Simulation summary

## bare Mo(110), surface Mo atom (bonded to 10 Mo, and to Cl of the adsorbate; level with the adsorbate-free surface's top heavy atom; one of 5 alike) beside the adsorbed product of the step SiCl4 → SiCl3* + Cl*, coverage 0.89 per nm²
r2SCAN ΔSCF on r2SCAN+rVV10 geometries results
remark: its lab check passed, but had no case like this; the product may have lower forms
Mo 3d5/2 binding energy (referenced to the Fermi level, calibrated to one measured line): 227.75 eV
XPS chemical shift of Mo 3d5/2 from the substrate component: -0.14 eV
initial-state Mo 3d5/2 chemical shift referenced to the substrate signal: 0.02 eV
final-state term of ΔEB(Mo 3d5/2) relative to the substrate peak: -0.16 eV